Computed values

α-Al2O3, diffusion of interstitial tantalum, path: the lowest for long-range travel along one line, charge +2 by HSE06 hybrid DFT (remark: a rival form or path lies close; the supercell may bias an open shell's anisotropy; not checked against measurements) -> minimum eigenvalue of ΔP_ij = P_ij(saddle) − ⟨P_ij(ground state)⟩, averaged over orientations, P being the elastic dipole tensor (positive for expansion) -2.8 eV, intermediate principal value of the saddle-point elastic dipole tensor relative to the orientation-averaged ground state (positive = expansive) 5.7 eV, largest principal value of the saddle-point elastic dipole tensor relative to the orientationally averaged ground-state dipole tensor (positive for lattice expansion) 6.4 eV
hexagonal GeO2, diffusion of interstitial zirconium, path: the lowest for long-range travel along one line, charge +2 by r2SCAN meta-GGA (remark: not checked against measurements) -> minimum eigenvalue of ΔP_ij = P_ij(saddle) − ⟨P_ij(ground state)⟩, averaged over orientations, P being the elastic dipole tensor (positive for expansion) -4.5 eV, intermediate principal value of the saddle-point elastic dipole tensor relative to the orientation-averaged ground state (positive = expansive) 1.9 eV, largest principal value of the saddle-point elastic dipole tensor relative to the orientationally averaged ground-state dipole tensor (positive for lattice expansion) 5.5 eV
cubic CaF2, diffusion of the Ga(Ca)-V(Ca) complex, path: the lowest for long-range travel, charge -1 by r2SCAN meta-GGA (remark: a rival form or path lies close; not checked against measurements) -> minimum eigenvalue of ΔP_ij = P_ij(saddle) − ⟨P_ij(ground state)⟩, averaged over orientations, P being the elastic dipole tensor (positive for expansion) -5.8 eV, intermediate principal value of the saddle-point elastic dipole tensor relative to the orientation-averaged ground state (positive = expansive) 4.7 eV, largest principal value of the saddle-point elastic dipole tensor relative to the orientationally averaged ground-state dipole tensor (positive for lattice expansion) 14.6 eV